LAK on r²SCAN geometries predicts that an O atom (bonded to 1 In and 2 Zn at 1.87 to 2.06 Å) in low-density amorphous InGaZnO₄ (4.75 g/cm³) (defect-free, quenched sample 4) (remark: such values missed their lab check; a learned potential made the glass) has a ¹⁷O NMR quadrupolar coupling parameter C_Q of 4.74 MHz.
r²SCAN+rVV10 gives AlCl₃/a-SiO₂ (4.1 F nm⁻²) (coverage 0.69 per nm², intact) (remark: one small patch, and a learned potential made the glass; the surface is metastable, as it has a lower form) an energy cost of deforming the surface to its adsorbed geometry of 0.21 eV, a molecular deformation energy on adsorption of 0.21 eV, an interaction energy (E_int) of the distorted fragments, adsorbate and surface of -1.31 eV, a non-local dispersion part of the adsorption energy of -0.24 eV, a ZPE change on adsorption of 0.03 eV and a highest harmonic vibrational frequency of the adsorbate of 583 1/cm.